crystal & space group & functional & result \\
\hline
trigonal RbTlCdCl$_{6}$ & P312 & HSE & theoretical E$_{g}$ (direct) 3.71 eV; theoretical band gap with SOC 3.65 eV; theoretical smallest direct gap including spin–orbit coupling (SOC) 3.69 eV \\
trigonal MgAu$_{2}$ZnGa & P3m1 & r²SCAN & mean imaginary part of the interband dielectric function from 800 to 2500 nm 14 \\